compound	symmetry	theory	result
Zr₄OsCu intermetallic	I422, tetragonal	r2SCAN	density 8.73 g/cm3; formation energy with respect to competing phases 37 meV atom⁻¹; E_coh 6.03 eV per atom; D(EF) 1.22 per eV per atom
strontium magnesium arsenide SrMg₅As₄	P2/m, monoclinic	r²SCAN+rVV10	density 3.67 g/cm3; formation energy with respect to competing phases 37 meV atom⁻¹; E_coh 3.26 eV per atom
lithium hydride Li₂H	P3̄m1, trigonal	optB86b-vdW	density 0.71 g/cm3; formation energy with respect to competing phases 50 meV atom⁻¹; D(EF) 0.17 per eV per atom
BaPdBi intermetallic	P2₁3, cubic	PBEsol	density 8.05 g/cm3; D(EF) 0.23 per eV per atom
Ta2WMo	Fm-3m	PBEsol	density 16.23 g/cm3; D(EF) 0.63 per eV per atom
barium phosphide Ba₂P	Fm3̄m, cubic	r2SCAN	density 4.47 g/cm3; formation energy with respect to competing phases 17 meV atom⁻¹; E_coh 3.51 eV per atom; D(EF) 0.56 per eV per atom
Zr₃IrPt₂Ga₃ intermetallic	P6̄2m, hexagonal	r2SCAN	density 11.25 g/cm3; E_coh 5.92 eV per atom; D(EF) 0.444 per eV per atom
lithium beryllium nitride Li₄BeN₂	Immm, orthorhombic	optB86b-vdW	density 1.33 g/cm3; formation energy with respect to competing phases 61 meV atom⁻¹
MgRh₃ intermetallic	Imm2, orthorhombic	r2SCAN	density 9.79 g/cm3; E_coh 4.77 eV per atom; D(EF) 0.60 per eV per atom
thorium tin telluride ThSnTe	P4/nmm, tetragonal	r²SCAN+rVV10	density 8.96 g/cm3; formation energy with respect to competing phases -125 meV atom⁻¹; E_coh 5.26 eV per atom; D(EF) 0.21 per eV per atom
HfCuSiAs	P4/nmm, tetragonal	r2SCAN	density 9.03 g/cm3; E_coh 5.04 eV per atom; D(EF) 0.149 per eV per atom
barium gallium fluoride BaGaF	Cmcm, orthorhombic	r2SCAN	density 4.85 g/cm3; formation energy with respect to competing phases 112 meV atom⁻¹; E_coh 4.19 eV per atom; D(EF) 0.27 per eV per atom